Q: What does SCAN give for anhydrite (calcium sulfate) (Cmcm)?
A: The calculated min. direct gap is 7.293 eV.